{"formula": "RuCpEt(CO)2 adsorbed on α-cristobalite SiO2(101) with 4.9 single silanols per nm²", "case": "not dissociated, surface concentration 0.61E14 cm-2", "xc": "r2SCAN+rVV10", "Q_Bader(adsorbate), net [e]": 0.06, "vacuum energy level shift on adsorption [eV]": -0.49}
{"formula": "adsorbed Ti(NH3)I2 on N/Ti-terminated TiN(100)", "xc": "rev-vdW-DF2", "adsorbate net charge from Bader charge analysis [e]": 0.11, "adsorption-induced work function change at a coverage of one adsorbate per 1.07 nm² [eV]": 0.15, "largest harmonic frequency of the adsorbed species [cm^-1]": 3435}
{"formula": "TiCpCl adsorbed on Si-terminated C54-TiSi2(111)", "xc": "rev-vdW-DF2", "adsorbate net charge from Bader charge analysis [e]": 0.31, "adsorption-induced work function change at a coverage of one adsorbate per 1.36 nm² [eV]": -0.41, "largest harmonic frequency of the adsorbed species [cm^-1]": 3163}
{"formula": "Si(100)-(2×1) with one OH and one H on each dimer (OH all on the same side of the row) and adsorbed SiF2", "case": "not dissociated, surface concentration 0.85E14 cm-2", "xc": "r2SCAN+rVV10", "remark": "at best metastable, as a reacted form is lower in r2SCAN+rVV10", "Q_Bader(adsorbate), net [e]": 0.00, "vacuum energy level shift on adsorption [eV]": 0.49}